First-principles data

Within transition-state theory on ωB97M-V//r²SCAN+rVV10, the reaction O-[C6H15Si]* + HfCl4 → O-HfCl3* + [C6H15Si]Cl at a full inhibitor layer of butyl(dimethylamino)dimethylsilane (bound by SiMe2(nBu)(NMe2) + H* → SiC6H15* + C2H7N; 2.1 per nm²) on a-SiO2 slab with 4.1 surface OH per nm² (1.45 nm² surface unit cell, gas-phase pressure of 10 Pa) (remark: not checked against measurements; one patch of a glass that a learned potential made; the slab has a lower form; with estimated vibrations) is found to have a log10 of the rate constant of the reaction from the adsorbed state in s⁻¹ (250 °C) of -6.4.